Task: estimate the HISS result for near-interface oxygen vacancy in a-ZrO2/a-Al2O3 (within non-crystalline Al2O3, 5.2 Å from interface no. 1) (remark: one site in one model; a metastable level in HSE06; a nearby site is lower; a lower state of another sort isn't counted; a lower structure may be missing; the same calculation in HSE06 missed its lab check).
Answer: transition level above valence band of amorphous ZrO2 (+2/+1) 3.42 eV

Q: What does HSE06 give for near-interface oxygen vacancy in a-ZrO2/a-SiO2 (within non-crystalline ZrO2, 0.3 Å from interface no. 1) (remark: one site in one model; a metastable level; a lower structure may be missing; this method missed its lab check)?
A: The transition level above valence band of amorphous ZrO2 (+2/+1) is 4.13 eV.